Calculated properties

With PBEsol, we obtain for a two-dimensional structure of ZrSSe (at the lattice parameters of SnSSe) a harmonic average of the effective mass of holes over crystal directions of 0.202 m_0. Calculations on ZrSi2O6 (C222) with PBEsol (remark: doubtful) yield a harmonic average of the effective mass of holes over crystal directions of 1.923 m_0.